| crystal | theory | Fermi-level pinning slope S |
|---|---|---|
| Ti on 3-plane BeTe on GaAs(110) | PBEsol line-up and work functions (HSE06 valence edge cancels) | 0.36 |